{"compound": "B2 RhAl", "method": "DFT-PBEsol", "remark": "not checked against measurements", "Fermi surface area summed over both spins [Å⁻²]": 18.1, "mean Fermi velocity [×10⁵ m/s]": 8.38, "density of states at the Fermi level [states/(eV atom)]": 0.232}
{"compound": "Ge2 Ni2 Y1", "space_group": "No. 139", "method": "r²SCAN + spin-orbit coupling", "remark": "not checked against measurements", "Fermi surface area summed over both spins [Å⁻²]": 27.2, "mean Fermi velocity [×10⁵ m/s]": 5.45, "density of states at the Fermi level [states/(eV atom)]": 0.597}
{"compound": "A15 Mo3Ge", "space_group": "Pm-3n", "method": "RPBE", "remark": "not checked against measurements", "Fermi surface area summed over both spins [Å⁻²]": 31.7, "mean Fermi velocity [×10⁵ m/s]": 5.95, "density of states at the Fermi level [states/(eV atom)]": 0.524}
{"compound": "Cu1 S2", "space_group": "No. 58", "method": "DFT-PBEsol", "remark": "not checked against measurements", "Fermi surface area summed over both spins [Å⁻²]": 25.7, "mean Fermi velocity [×10⁵ m/s]": 6.22, "density of states at the Fermi level [states/(eV atom)]": 0.417}
{"compound": "C15 Al2Y", "method": "LAK", "remark": "not checked against measurements", "Fermi surface area summed over both spins [Å⁻²]": 16.9, "mean Fermi velocity [×10⁵ m/s]": 5.36, "density of states at the Fermi level [states/(eV atom)]": 0.502}
{"compound": "D011 Al3Ni", "method": "DFT-r2SCAN", "remark": "not checked against measurements", "Fermi surface area summed over both spins [Å⁻²]": 20.1, "mean Fermi velocity [×10⁵ m/s]": 7.63, "density of states at the Fermi level [states/(eV atom)]": 0.271}
{"compound": "SrAu5", "space_group": "P6/mmm", "method": "LAK", "remark": "not checked against measurements", "Fermi surface area summed over both spins [Å⁻²]": 24.6, "mean Fermi velocity [×10⁵ m/s]": 10.5, "density of states at the Fermi level [states/(eV atom)]": 0.332}
{"compound": "Heusler LiAg2In", "method": "DFT-r2SCAN", "remark": "not checked against measurements", "Fermi surface area summed over both spins [Å⁻²]": 32.1, "mean Fermi velocity [×10⁵ m/s]": 13.5, "density of states at the Fermi level [states/(eV atom)]": 0.268}